DFT results

When In2MoS2 (P63/mmc) is calculated with r2SCAN, from the Fermi surface, the mean plasma frequency is 6.60 eV.